Relaxed structures from a DFT study of an O vacancy near the interface of HfO2 on Ge(001)

They can include metastable forms and reference structures, such as a clean host or a free molecule. Learned potentials proposed many of the starting structures, and made any amorphous part.

A periodic cell (Ge88H4Hf37O85, charge -1, net moment 1 μB), relaxed in r2SCAN:
214
Lattice="11.3521 0 0 0 11.3521 0 -0.0988 -0.4446 27.7928" pbc="T T T"
Ge 11.057 8.761 0.441
Ge 0.275 2.453 0.488
Ge 5.804 7.952 0.539
Ge 2.6 0.086 0.603
Ge 5.055 3.233 0.618
Ge 3.249 4.994 0.635
Ge 8.086 5.532 0.564
Ge 8.755 11.281 0.698
Ge 9.776 7.028 1.671
Ge 7.043 9.779 1.715
Ge 4.158 1.386 1.924
Ge 1.416 4.079 1.934
Ge 4.144 6.869 1.949
Ge 6.867 4.066 2.031
Ge 1.267 9.888 1.952
Ge 10.043 1.384 2.092
Ge 11.225 5.576 3.128
Ge 8.429 8.39 3.238
Ge 5.604 11.204 3.173
Ge 2.718 8.391 3.258
Ge 2.711 2.648 3.436
Ge 8.435 2.728 3.356
Ge 5.575 5.564 3.46
Ge 11.315 11.223 3.504
Ge 1.292 6.938 4.64
Ge 7.013 1.226 4.679
Ge 9.868 4.207 4.695
Ge 4.189 9.814 4.658
Ge 9.814 9.766 4.749
Ge 4.139 4.097 4.788
Ge 7.036 7.016 4.753
Ge 1.36 1.275 4.898
Ge 5.594 2.653 6.112
Ge 2.7 5.539 6.11
Ge 8.441 5.58 6.142
Ge 11.251 8.327 6.107
Ge 5.582 8.408 6.126
Ge 8.405 11.199 6.134
Ge 11.236 2.738 6.161
Ge 2.801 11.172 6.188
Ge 9.813 1.284 7.547
Ge 6.999 4.113 7.5
Ge 4.139 6.954 7.504
Ge 1.331 9.729 7.526
Ge 4.205 1.266 7.586
Ge 1.328 4.134 7.569
Ge 9.861 6.956 7.593
Ge 7.013 9.801 7.565
Ge 8.391 2.719 8.936
Ge 5.55 5.516 8.904
Ge 11.246 11.159 8.895
Ge 2.763 2.708 8.962
Ge 11.272 5.523 8.993
Ge 2.713 8.301 8.954
Ge 8.447 8.403 8.982
Ge 5.613 11.196 8.985
Ge 1.308 1.232 10.276
Ge 6.988 6.941 10.298
Ge 4.162 9.726 10.304
Ge 7.004 1.307 10.373
Ge 9.84 4.095 10.363
Ge 4.159 4.153 10.412
Ge 1.323 6.912 10.447
Ge 9.893 9.798 10.438
Ge 2.754 -0.183 11.642
Ge 11.232 2.591 11.712
Ge 8.449 5.604 11.717
Ge 5.541 8.292 11.728
Ge 8.478 -0.046 11.77
Ge 5.572 2.703 11.792
Ge 2.679 5.466 11.897
Ge 11.306 8.344 11.887
Ge 6.978 9.855 12.982
Ge 4.023 1.299 13.105
Ge 7.17 4.05 13.104
Ge 1.231 3.951 13.223
Ge 1.413 9.831 13.206
Ge 9.897 1.239 13.334
Ge 4.126 6.924 13.271
Ge 9.875 6.922 13.307
Ge 5.47 -0.175 14.328
Ge 5.89 5.655 14.347
Ge 2.051 1.96 14.44
Ge 9.028 3.222 14.514
Ge 10.776 4.978 14.464
Ge 8.217 8.386 14.459
Ge 3.131 8.753 14.609
Ge 0.299 0.093 14.659
O 6.827 7.207 14.703
O 4.377 10.005 15.205
H 6.277 0.531 15.433
H 11.23 5.201 15.897
O 2.509 2.192 16.08
O 5.986 5.267 16.089
O 8.625 3.034 16.227
O 2.618 8.424 16.243
O 8.072 8.847 16.187
O 11.238 10.762 16.238
O 3.21 5.424 16.319
O 8.619 5.971 16.707
Hf 6.779 7.188 16.857
O 0.268 7.654 16.863
O 5.096 8.06 17.19
O 5.868 3.064 17.423
Hf 2.098 6.713 17.39
O 2.371 10.715 17.388
O 8.379 0.529 17.534
O 4.527 0.713 17.465
Hf 7.64 4.249 17.489
Hf 4.317 9.884 17.481
Hf 4.34 4.532 17.675
Hf 0.699 9.508 17.723
O 6.308 10.402 17.826
Hf 2.634 1.304 17.87
Hf 6.433 1.191 18.044
O 0.539 5.533 18.033
Hf 10.097 6.79 18.082
Hf 8.368 9.895 18.123
O 2.675 3.387 18.256
O 10.109 8.871 18.28
O 6.104 5.657 18.412
O 0.59 1.508 18.635
O 7.803 7.803 18.555
Hf 9.786 1.573 18.688
O 3.407 5.931 18.83
O 2.041 8.219 18.818
O 7.978 2.684 18.95
O 10.389 3.556 18.881
O 8.519 5.28 19.038
Hf 0.98 3.9 19.186
O 9.869 -0.277 19.461
O 4.119 9.872 19.526
O 1.034 10.304 19.682
O 5.854 0.924 19.925
O 2.983 1.135 19.96
O 4.541 3.762 20.002
Hf 6.997 6.549 19.974
O 10.408 6.75 20.039
O 7.64 10.138 20.047
Hf 9.114 3.996 20.516
O 6.02 8.19 20.581
Hf 2.482 9.091 20.646
Hf 0.96 0.743 20.673
O 1.482 5.213 20.7
Hf 5.724 10.271 20.725
O 9.937 1.911 20.789
Hf 3.519 5.428 20.788
O 1.158 2.754 20.91
Hf 4.539 2.075 21.014
Hf 9.212 10.38 21.257
O 8.002 5.546 21.398
O 3.361 7.34 21.374
O 5.477 5.824 21.503
O 10.556 4.567 21.785
Hf 10.834 6.787 21.944
O 0.834 8.387 21.987
O 9.375 8.52 21.984
O 4.162 9.585 22.047
O 1.998 10.851 22.004
O 8.077 3.146 22.132
O 10.884 -0.143 22.171
O 5.41 0.37 22.342
Hf 5.135 7.767 22.413
O 8.236 0.271 22.48
Hf 1.061 4.005 22.525
O 3.093 4.425 22.547
O 3.247 1.792 22.56
O 5.392 3.184 22.691
Hf 9.556 1.898 22.842
Hf 6.787 4.616 22.773
O 6.749 9.324 22.773
Hf 3.587 -0.078 23.349
O 0.218 2.193 23.358
O 0.817 5.896 23.393
O 6.733 6.795 23.44
Hf 0.614 9.865 23.358
O 9.519 6.477 23.519
Hf 8.309 8.187 23.792
Hf 6.703 -0.188 23.945
Hf 3.812 3.268 24.044
O 4.548 7.533 24.344
O 2.415 9.809 24.258
O 10.342 9.077 24.398
O 9.417 3.414 24.458
O 1.782 3.733 24.612
O 9.392 0.934 24.675
O 7.241 4.693 24.731
O 4.94 10.491 24.71
O 0.334 -0.131 25.031
O 2.987 1.421 24.959
O 6.828 1.59 24.959
O 4.697 4.8 24.994
O 7.987 9.912 24.985
Hf 1.014 1.786 25.19
Hf 9.233 5.392 25.171
Hf 1.418 5.754 25.378
Hf 5.969 6.324 25.356
O 8.063 7.059 25.588
Hf 3.592 8.861 25.61
Hf 9.806 10.583 25.625
Hf 8.415 2.313 25.833
O 2.131 7.539 25.777
O 10.97 5.7 26.081
O 10.96 2.37 26.638
O 5.155 7.845 26.699
O 2.437 4.904 26.905
H 0.282 7.96 26.921
O 8.565 0.531 27.044
H 5.437 2.379 27.009
O 8.559 4.122 26.977
O 3.276 10.002 27.217
O 1.431 0.875 27.572
O 6.596 6.037 27.622
O 9.884 9.73 27.595

A periodic cell (Ge88H4Hf37O85, charge -1, net moment 1 μB), relaxed in r2SCAN:
214
Lattice="11.3521 0 0 0 11.3521 0 -0.0988 -0.4446 27.7928" pbc="T T T"
Ge 0.301 2.425 0.475
Ge 8.109 5.496 0.545
Ge 5.828 7.932 0.518
Ge 11.068 8.737 0.457
Ge 2.618 0.046 0.613
Ge 5.075 3.206 0.641
Ge 3.255 4.965 0.638
Ge 8.764 11.256 0.695
Ge 9.788 6.995 1.681
Ge 7.049 9.762 1.72
Ge 4.17 1.358 1.935
Ge 1.419 4.061 1.94
Ge 4.154 6.862 1.931
Ge 6.887 4.058 2.041
Ge 1.273 9.871 1.97
Ge 10.052 1.371 2.078
Ge 11.252 5.574 3.157
Ge 8.45 8.387 3.246
Ge 5.628 11.199 3.196
Ge 2.738 8.381 3.267
Ge 2.739 2.649 3.444
Ge 8.452 2.716 3.361
Ge 5.591 5.569 3.455
Ge 11.323 11.225 3.514
Ge 7.031 1.228 4.698
Ge 9.876 4.199 4.709
Ge 1.316 6.941 4.664
Ge 4.2 9.813 4.675
Ge 4.166 4.107 4.8
Ge 7.047 7.023 4.756
Ge 9.825 9.767 4.769
Ge 1.377 1.285 4.894
Ge 5.628 2.673 6.137
Ge 2.732 5.551 6.134
Ge 11.28 8.344 6.131
Ge 5.609 8.426 6.145
Ge 11.272 2.756 6.176
Ge 8.466 5.603 6.155
Ge 2.823 11.199 6.199
Ge 8.418 11.205 6.162
Ge 7.042 4.137 7.526
Ge 4.163 6.985 7.524
Ge 1.351 9.768 7.544
Ge 4.227 1.292 7.605
Ge 9.844 1.298 7.551
Ge 1.356 4.155 7.597
Ge 9.884 6.974 7.617
Ge 7.014 9.824 7.608
Ge 5.587 5.553 8.919
Ge 11.277 11.203 8.933
Ge 5.603 -0.124 9.037
Ge 2.794 2.732 9
Ge 8.468 2.755 8.959
Ge 11.3 5.541 9.026
Ge 2.757 8.371 8.973
Ge 8.478 8.438 9.01
Ge 1.343 1.263 10.331
Ge 7.014 6.975 10.312
Ge 7.051 1.347 10.358
Ge 9.922 4.091 10.438
Ge 4.197 4.192 10.432
Ge 1.344 6.989 10.428
Ge 4.143 9.789 10.407
Ge 9.905 9.847 10.473
Ge 8.479 5.614 11.704
Ge 2.671 -0.157 11.795
Ge 8.508 0.041 11.807
Ge -0.02 2.588 11.85
Ge 5.644 2.744 11.79
Ge 5.59 8.356 11.754
Ge 2.725 5.573 11.872
Ge -0.003 8.403 11.91
Ge 7.04 9.884 13.015
Ge 4.096 1.339 13.084
Ge 7.215 4.092 13.123
Ge 1.329 4.083 13.258
Ge 4.16 7.004 13.268
Ge 9.856 6.958 13.258
Ge 1.253 9.928 13.433
Ge 9.965 1.218 13.461
Ge 5.512 -0.143 14.337
Ge 5.962 5.766 14.296
Ge 10.801 5.061 14.442
Ge 9.087 3.261 14.538
Ge 8.463 8.599 14.494
Ge 3.106 8.809 14.609
Ge 2.766 2.627 14.681
O 6.898 7.301 14.672
Ge 10.495 10.459 14.836
O 4.369 10.063 15.184
H 6.286 0.565 15.467
O 4.076 3.375 15.526
H 11.223 5.344 15.872
O 5.966 5.321 16.032
O 3.097 5.755 16.209
O 8.103 8.871 16.248
O 8.691 3.085 16.259
O 2.683 8.5 16.268
O 10.714 10.719 16.592
O 8.569 6.005 16.686
Hf 6.749 7.227 16.787
O 0.135 7.868 16.959
O 5.064 8.073 17.215
Hf 4.189 4.489 17.268
O 4.387 0.705 17.407
Hf 1.946 6.868 17.391
Hf 4.199 9.849 17.429
O 2.171 10.711 17.41
O 5.881 3.067 17.467
Hf 7.571 4.251 17.467
O 8.256 0.585 17.565
O 2.472 3.207 17.796
O 6.223 10.396 17.83
O 0.38 5.62 17.925
Hf 6.315 1.169 18.005
Hf 0.448 9.641 18.003
Hf 2.55 1.192 18.125
Hf 9.945 6.782 18.139
Hf 8.323 9.925 18.11
O 5.936 5.64 18.37
O 7.713 7.798 18.53
O 0.537 1.356 18.7
Hf 9.773 1.613 18.652
O 9.981 8.768 18.69
O 2.954 5.553 18.755
O 10.53 3.585 18.922
O 1.952 8.267 18.888
O 8.075 2.774 19.004
O 8.425 5.307 18.969
Hf 1.106 4.113 19.087
O 9.814 -0.277 19.367
O 4.044 9.895 19.494
O 5.792 0.936 19.901
Hf 6.87 6.521 19.893
O 0.961 10.351 19.889
O 2.948 1.058 20.038
O 4.32 3.683 19.996
O 7.587 10.151 20.039
O 10.289 6.37 20.105
Hf 9.198 4.125 20.46
O 5.957 8.19 20.543
Hf 2.46 9.13 20.697
Hf 5.67 10.266 20.667
Hf 0.832 0.86 20.831
O 10.086 1.85 20.786
O 1.283 2.87 20.783
O 1.369 5.352 20.807
Hf 3.462 5.408 20.761
Hf 4.534 2.077 21.059
Hf 9.215 10.322 21.182
O 7.941 5.558 21.324
O 3.373 7.345 21.278
O 5.423 5.791 21.46
Hf 10.911 6.698 21.944
O 9.399 8.484 21.947
O 8.113 3.156 22.044
O 10.531 4.458 21.95
O 0.85 8.345 21.998
O 4.132 9.58 22.044
O 1.947 10.899 22.108
O 10.822 -0.224 22.205
O 5.382 0.347 22.331
O 8.235 0.249 22.426
Hf 5.121 7.749 22.38
Hf 1.065 3.976 22.504
O 3.227 1.805 22.58
O 3.1 4.466 22.553
O 5.39 3.176 22.682
Hf 6.807 4.601 22.71
Hf 9.536 1.885 22.788
O 6.739 9.282 22.751
O 0.285 2.071 23.206
Hf 3.571 -0.089 23.381
O 0.838 5.869 23.44
O 6.725 6.759 23.392
Hf 0.604 9.818 23.375
O 9.541 6.446 23.48
Hf 8.324 8.155 23.736
Hf 6.704 -0.229 23.89
Hf 3.797 3.279 24.041
O 4.551 7.503 24.323
O 2.423 9.747 24.271
O 9.465 3.37 24.443
O 10.336 9.017 24.412
O 1.747 3.685 24.585
O 9.448 0.909 24.651
O 7.266 4.66 24.672
O 4.947 10.467 24.706
O 6.873 1.55 24.911
O 7.994 9.885 24.939
O 2.958 1.39 24.965
O 4.707 4.77 25.017
O 0.344 -0.194 25.051
Hf 0.984 1.739 25.125
Hf 9.248 5.36 25.127
Hf 5.992 6.299 25.315
Hf 1.413 5.711 25.402
O 8.069 7.021 25.54
Hf 3.604 8.819 25.611
Hf 9.797 10.541 25.611
Hf 8.443 2.27 25.805
O 2.169 7.471 25.836
O 10.959 5.674 26.095
O 10.989 2.33 26.623
O 5.2 7.822 26.674
O 2.437 4.782 26.892
H 0.293 7.93 26.939
O 8.573 0.488 27.028
H 5.461 2.36 27.03
O 8.558 4.088 26.952
O 3.301 9.959 27.234
O 1.446 0.831 27.596
O 6.631 6.02 27.621
O 9.878 9.684 27.602

A periodic cell (Ge88H4Hf37O85, charge -1, net moment 1 μB), relaxed in r2SCAN:
214
Lattice="11.3521 0 0 0 11.3521 0 -0.0988 -0.4446 27.7928" pbc="T T T"
Ge 11.053 8.825 0.443
Ge 0.473 2.478 0.452
Ge 8.171 5.501 0.529
Ge 5.878 7.939 0.493
Ge 2.713 0.021 0.593
Ge 3.353 5.028 0.63
Ge 8.715 0.036 0.698
Ge 5.157 3.254 0.681
Ge 9.814 7.046 1.669
Ge 7.071 9.811 1.716
Ge 4.222 1.387 1.933
Ge 1.51 4.129 1.935
Ge 4.212 6.918 1.948
Ge 10.116 1.464 2.015
Ge 1.302 9.92 1.957
Ge 6.952 4.125 2.083
Ge 11.3 5.634 3.144
Ge 8.48 8.445 3.245
Ge 5.669 11.243 3.215
Ge 2.772 8.437 3.269
Ge 2.808 2.717 3.446
Ge 8.526 2.776 3.368
Ge 0.004 -0.041 3.482
Ge 5.64 5.638 3.482
Ge 7.081 1.291 4.702
Ge 9.922 4.274 4.718
Ge 1.348 7.004 4.67
Ge 4.22 9.882 4.691
Ge 4.21 4.178 4.824
Ge 7.079 7.102 4.781
Ge 9.862 9.85 4.751
Ge 1.406 1.369 4.887
Ge 5.676 2.746 6.147
Ge 11.312 8.432 6.125
Ge 2.846 -0.068 6.209
Ge 8.457 -0.078 6.178
Ge 11.307 2.838 6.197
Ge 2.755 5.623 6.157
Ge 8.499 5.674 6.167
Ge 5.628 8.501 6.172
Ge 7.067 4.215 7.549
Ge 4.261 1.378 7.615
Ge 9.86 1.391 7.575
Ge 1.375 4.24 7.638
Ge 4.165 7.074 7.557
Ge 9.904 7.072 7.611
Ge 1.363 9.865 7.556
Ge 7.038 9.906 7.63
Ge 5.59 5.627 8.934
Ge 11.297 -0.046 8.96
Ge 2.827 2.81 9.022
Ge 8.469 2.83 9.007
Ge 11.297 5.66 9.043
Ge 2.76 8.486 9.009
Ge 8.503 8.517 9.033
Ge 5.646 -0.023 9.062
Ge 7.013 7.06 10.323
Ge 1.38 1.344 10.364
Ge 4.144 9.94 10.431
Ge 7.069 1.425 10.452
Ge 4.242 4.248 10.464
Ge 9.91 4.216 10.457
Ge 1.321 7.115 10.46
Ge 9.916 9.948 10.5
Ge 5.611 8.497 11.735
Ge 0.023 2.746 11.816
Ge 2.692 5.633 11.82
Ge 8.413 5.683 11.764
Ge 2.766 0.039 11.896
Ge 8.546 0.105 11.907
Ge 5.585 2.736 11.902
Ge -0.005 8.568 11.98
Ge 4.097 7.138 13.131
Ge 6.918 10.084 13.111
Ge 7.163 4.129 13.223
Ge 9.794 7.111 13.233
Ge 1.398 4.143 13.304
Ge 10.101 1.355 13.425
Ge 3.825 1.738 13.377
Ge 1.286 10.126 13.483
Ge 5.725 5.767 14.265
Ge 5.288 0.053 14.423
Ge 10.794 5.211 14.36
Ge 9.165 3.323 14.54
Ge 8.101 8.46 14.501
Ge 3.087 8.873 14.591
O 6.76 7.225 14.747
Ge 0.424 0.519 15.194
O 4.335 10.072 15.271
H 6.191 0.591 15.563
H 11.174 5.609 15.775
O 5.517 5.411 16.013
Ge 1.798 3.699 16.155
O 2.752 8.308 16.226
O 8.997 2.91 16.323
O 2.708 5.317 16.323
O 8.067 8.732 16.288
O 10.732 -0.173 16.588
O 3.416 2.813 16.554
O 8.487 5.839 16.678
Hf 6.663 7.067 16.87
O 0.076 8.048 17.06
O 8.032 0.379 17.207
O 5.995 3.061 17.294
O 5.107 8.085 17.319
Hf 1.86 6.953 17.45
O 2.138 10.686 17.433
O 4.378 0.567 17.473
Hf 7.773 4.104 17.507
Hf 4.305 4.445 17.526
Hf 4.104 9.812 17.555
Hf 6.298 1.142 17.948
Hf 2.495 1.326 17.908
Hf 9.818 1.419 17.93
O 0.301 5.676 17.858
O 1.692 3.357 18.093
Hf 9.906 6.919 18.107
Hf 0.31 9.902 18.111
Hf 8.152 9.863 18.126
O 6.123 10.292 18.245
O 6.112 5.502 18.364
O 7.789 7.606 18.552
O 0.502 0.977 18.665
O 3.23 5.872 18.706
O 10.347 3.235 18.816
O 9.883 8.875 18.758
O 8.013 2.425 18.854
O 1.873 8.373 18.92
O 9.601 -0.177 19.058
O 8.571 5.072 19.074
Hf 0.517 4.35 19.392
O 4.275 3.651 19.605
O 3.947 9.857 19.589
O 2.87 1.09 19.844
O 5.791 0.953 19.874
Hf 6.974 6.341 19.97
O 10.479 6.577 19.964
O 7.718 9.991 20.146
O 0.482 10.191 20.131
Hf 9.019 3.541 20.481
O 6.02 8.051 20.509
Hf 5.752 10.174 20.569
O 1.283 2.888 20.738
Hf 3.471 5.416 20.678
Hf 0.855 0.882 20.77
Hf 4.449 2.061 20.838
Hf 2.417 9.043 20.794
O 10.191 1.689 20.922
O 1.416 5.511 20.889
Hf 9.541 10.216 20.957
O 7.913 5.162 21.334
O 3.382 7.296 21.321
O 10.614 4.397 21.449
O 5.427 5.687 21.408
Hf 10.944 6.667 21.881
O 9.496 8.403 21.905
O 1.994 10.799 22.022
O 4.176 9.467 22.055
O 5.491 0.208 22.238
O 8.15 2.855 22.237
O 0.895 8.272 22.17
O 8.371 -0.04 22.321
O 10.864 -0.244 22.368
O 5.41 3.06 22.384
O 3.128 4.247 22.353
Hf 5.199 7.668 22.375
O 3.29 1.663 22.457
Hf 1.111 3.919 22.504
Hf 6.774 4.422 22.793
O 6.761 9.107 22.783
Hf 9.654 1.597 22.882
Hf 3.679 -0.196 23.281
O 0.366 2.081 23.272
O 0.738 5.691 23.448
O 9.564 6.301 23.396
O 6.804 6.578 23.366
Hf 0.61 9.81 23.482
Hf 8.39 8.079 23.687
Hf 6.842 -0.273 23.786
Hf 3.915 3.101 23.898
O 4.643 7.436 24.323
O 2.417 9.888 24.37
O 9.573 3.193 24.504
O 1.956 3.662 24.545
O 10.324 9.001 24.461
O 8.888 0.762 24.624
O 4.965 4.678 24.593
O 5.014 10.352 24.636
O 6.483 1.615 24.733
O 7.41 4.39 24.762
O 3.115 1.352 24.893
O 7.929 9.707 24.969
O 0.138 -0.059 25.069
Hf 9.397 5.237 25.099
Hf 1.156 1.728 25.169
Hf 6.084 6.242 25.298
Hf 1.506 5.688 25.379
O 8.136 6.858 25.482
Hf 8.054 2.403 25.62
O 2.197 7.493 25.628
Hf 3.71 8.838 25.558
Hf 9.644 10.535 25.63
O 11.058 5.65 26.105
O 0.016 2.564 26.617
O 5.243 7.761 26.636
O 2.719 4.916 26.814
H 0.239 8.019 26.901
O 8.432 0.574 27.014
O 8.617 4.045 26.973
H 5.565 2.446 27.056
O 3.405 9.88 27.255
O 1.564 0.809 27.545
O 6.668 6.001 27.597
O 9.824 9.765 27.61

A periodic cell (Ge88H4Hf37O85, charge -2), relaxed in r2SCAN:
214
Lattice="11.3521 0 0 0 11.3521 0 -0.0988 -0.4446 27.7928" pbc="T T T"
Ge 11.078 8.817 0.416
Ge 0.378 2.479 0.485
Ge 8.17 5.527 0.52
Ge 5.873 7.961 0.498
Ge 2.688 0.068 0.591
Ge 5.128 3.25 0.647
Ge 8.756 0.001 0.664
Ge 3.314 5.019 0.684
Ge 9.838 7.043 1.654
Ge 7.086 9.81 1.705
Ge 4.224 1.392 1.932
Ge 1.307 9.916 1.941
Ge 1.48 4.1 1.97
Ge 6.945 4.107 2.037
Ge 4.221 6.909 1.955
Ge 10.095 1.419 2.053
Ge 11.298 5.626 3.155
Ge 8.496 8.431 3.228
Ge 5.676 11.235 3.201
Ge 2.776 8.429 3.257
Ge 8.506 2.762 3.356
Ge 2.802 2.683 3.458
Ge 5.649 5.604 3.468
Ge 0.009 11.268 3.492
Ge 7.086 1.271 4.697
Ge 9.921 4.245 4.707
Ge 1.363 6.989 4.666
Ge 4.237 9.854 4.674
Ge 4.218 4.148 4.822
Ge 7.099 7.065 4.75
Ge 9.872 9.811 4.759
Ge 1.419 1.321 4.885
Ge 11.324 8.391 6.132
Ge 5.647 8.453 6.136
Ge 5.685 2.708 6.151
Ge 11.323 2.799 6.169
Ge 2.768 5.596 6.151
Ge 8.512 5.648 6.156
Ge 2.86 11.24 6.199
Ge 8.47 11.248 6.164
Ge 7.094 4.182 7.538
Ge 4.201 7.031 7.545
Ge 4.27 1.324 7.609
Ge 9.904 1.344 7.555
Ge 1.384 4.194 7.613
Ge 9.928 7.016 7.617
Ge 1.393 9.816 7.553
Ge 7.059 9.844 7.587
Ge 5.623 5.586 8.935
Ge -0.027 -0.105 8.957
Ge 5.642 -0.128 9.017
Ge 2.837 2.771 9.001
Ge 8.538 2.806 8.967
Ge 11.313 5.58 9.047
Ge 2.79 8.43 8.997
Ge 8.521 8.474 9.008
Ge 7.122 1.335 10.288
Ge 7.054 7.021 10.314
Ge 1.396 1.314 10.355
Ge 4.232 4.216 10.445
Ge 1.362 7.037 10.429
Ge 4.183 9.836 10.448
Ge 9.937 4.155 10.504
Ge 9.943 9.875 10.486
Ge 5.739 2.711 11.705
Ge 8.573 0.097 11.805
Ge 8.449 5.668 11.778
Ge 5.649 8.39 11.773
Ge 2.727 -0.085 11.851
Ge 0.048 2.654 11.88
Ge 2.775 5.673 11.867
Ge 0.025 8.447 11.945
Ge 7.069 9.968 13.005
Ge 4.193 1.433 13.123
Ge 7.134 4.125 13.142
Ge 1.406 4.17 13.287
Ge 4.32 6.991 13.318
Ge 9.852 7.015 13.307
Ge 10.046 1.255 13.459
Ge 1.304 9.984 13.458
Ge 5.511 -0.142 14.389
Ge 5.233 4.981 14.388
Ge 10.79 5.068 14.448
Ge 3.367 3.26 14.548
Ge 9.043 3.264 14.493
Ge 8.209 8.46 14.489
O 6.765 7.378 14.643
Ge 3.148 8.78 14.582
Ge 10.493 10.454 14.841
O 4.366 10.052 15.209
H 6.304 0.494 15.556
H 11.187 5.328 15.89
O 5.869 5.167 16.055
O 3.281 2.705 16.223
O 8.608 3.033 16.216
O 2.671 8.417 16.228
O 8.079 8.858 16.257
O 3.051 5.553 16.417
O 8.467 5.938 16.633
Hf 6.631 7.124 16.644
O 10.735 10.824 16.564
O 0.07 7.92 16.979
O 5.034 8.061 17.205
O 4.379 0.535 17.415
Hf 7.454 4.181 17.405
Hf 1.864 6.894 17.412
O 2.098 10.688 17.445
O 8.148 0.461 17.512
O 5.735 2.986 17.491
Hf 4.063 9.786 17.485
Hf 3.995 4.359 17.675
Hf 2.515 1.297 17.86
O 0.28 5.638 17.892
Hf 6.277 1.1 17.993
Hf 9.833 6.706 18.121
Hf 0.288 9.707 18.061
Hf 8.215 9.784 18.152
O 6.138 10.281 18.209
O 2.221 3.315 18.265
O 5.785 5.543 18.409
Hf 9.763 1.494 18.524
O 7.623 7.69 18.458
O 0.52 1.18 18.626
O 9.896 8.598 18.787
O 8.026 2.668 18.929
O 10.465 3.448 18.946
O 8.333 5.226 18.906
O 2.81 5.677 18.944
O 1.897 8.292 18.886
O 9.842 10.888 19.059
Hf 0.877 4.308 19.321
O 3.938 9.874 19.522
O 2.925 1.116 19.847
Hf 6.778 6.457 19.84
O 5.783 0.976 19.892
O 4.282 3.745 19.943
O 0.76 10.238 20.017
O 10.26 6.104 20.128
O 7.697 10.121 20.157
Hf 9.065 4.017 20.411
O 5.937 8.158 20.494
Hf 5.704 10.239 20.523
Hf 0.953 0.857 20.719
O 10.074 1.465 20.67
Hf 2.438 9.108 20.727
O 1.247 2.882 20.856
Hf 3.41 5.431 20.89
Hf 4.479 2.08 20.976
O 1.251 5.455 21.047
Hf 9.448 10.406 21.066
O 7.855 5.465 21.263
O 3.342 7.355 21.364
O 5.373 5.785 21.49
O 10.442 4.006 21.917
Hf 10.955 6.711 21.919
O 9.498 8.555 21.918
O 8.05 3.042 22.013
O 4.187 9.572 22.012
O 2.012 10.848 22.034
O 0.865 8.307 22.094
O 10.911 -0.167 22.341
O 5.422 0.339 22.25
O 8.331 0.192 22.394
Hf 5.174 7.765 22.384
O 3.223 1.766 22.526
O 5.349 3.178 22.597
Hf 1.007 3.903 22.634
O 3.039 4.421 22.601
Hf 9.639 1.89 22.747
Hf 6.8 4.544 22.714
O 6.756 9.213 22.757
Hf 3.637 -0.118 23.309
O 0.332 2.052 23.376
O 9.513 6.416 23.363
O 6.76 6.705 23.377
Hf 0.614 9.84 23.429
O 0.636 5.742 23.535
Hf 8.369 8.182 23.669
Hf 6.769 -0.218 23.771
Hf 3.838 3.23 24.042
O 4.588 7.483 24.318
O 2.449 9.822 24.285
O 9.496 3.397 24.413
O 10.339 9.035 24.434
O 9.367 0.963 24.627
O 4.994 10.426 24.641
O 1.824 3.683 24.692
O 7.323 4.587 24.689
O 6.771 1.579 24.801
O 7.989 9.888 24.907
O 3.081 1.393 24.953
O 4.782 4.731 24.973
O 0.327 -0.18 25.124
Hf 9.32 5.375 25.073
Hf 1.102 1.706 25.235
Hf 6.044 6.29 25.297
Hf 1.412 5.72 25.456
O 8.113 7.006 25.485
Hf 3.661 8.846 25.567
Hf 9.75 10.602 25.589
Hf 8.314 2.364 25.686
O 2.172 7.508 25.718
O 10.956 5.727 26.162
O 11.114 2.426 26.644
O 5.225 7.815 26.655
O 8.594 4.108 26.934
H 0.296 8.036 26.886
O 8.529 0.575 26.993
H 5.504 2.415 27.028
O 2.489 4.932 26.962
O 3.359 9.959 27.221
O 1.547 0.894 27.576
O 6.684 6.053 27.607
O 9.866 9.762 27.584
